Compound  Space group  Case  Functional  Remark  E_form [eV per atom]
YInF6  P4/mmm  -  DFT-r2SCAN  -  -3.6
Cd₃SeTe₂  P6̄m2  -  DFT-r2SCAN  -  -0.4
thortveitite-type Y₂Si₂O₇  -  -  DFT-PBE  -  -3.3
YAgO₂  P6̄m2  initial space group P6̄m2  DFT-PBE  -  -1.9
Fe₃SO₆  R3  -  rSCAN  doubtful: it includes the strain energy of another functional's geometry  -1.2
HfGeSi  F222  -  DFT-r2SCAN  -  -0.4
ordered Li₂ZrSi₀.₅Ge₀.₅O₅  P4̄m2  -  DFT-PBE  -  -2.6
ordered Sn₀.₅Ge₀.₅S₀.₅Se₀.₅  Pmn2₁  -  rev-vdW-DF2  -  -0.4
La₂RuAlO₆  R3̄  -  DFT-PBE  -  -2.7
ordered Si₂.₅Ge₀.₅N₄  Cc  -  DFT-r2SCAN  doubtful  -1.1
LiSbS₂  C2/c  -  DFT-PBE  -  -0.7
InBAsSb  R3m  -  DFT (LDA)  doubtful: it includes the strain energy of another functional's geometry  0.2
Na₂Fe₂O₃F₂  C2/m  -  PBE+U  -  -2.1
GeSi₂O₆  C222  -  DFT-PBEsol  -  -2.2
Rb₂Zr₂O₅  P4/mmm  -  DFT-PBE  doubtful: it includes the strain energy of another functional's geometry  -2.7
LiScFe₂O₄  P4/mmm  -  AM05  doubtful: it includes the strain energy of another functional's geometry  -1.8
In3PAsBi  Pm  -  PW91  -  -0.1
AsNbO₄  P1̄  -  MACE-MPA-0 (machine-learned potential)  -  -2.1
La₂YScO₆  P3m1  -  DFT-PBE  -  -3.4
MgZnZr4O10  Amm2  -  SevenNet-0 (machine-learned potential)  -  -3.0
TaSiC₂  P3m1  -  SevenNet-0 (machine-learned potential)  -  -0.1
ordered Zr₀.₅Ti₀.₅Si₂  F222  -  DFT-PBE  -  -0.5
HfSi₅C₅Sn  P3m1  -  PET-OMat-S (machine-learned potential)  -  0.1
In4PAsSb2  Pm  -  PET-OMat-S (machine-learned potential)  -  -0.2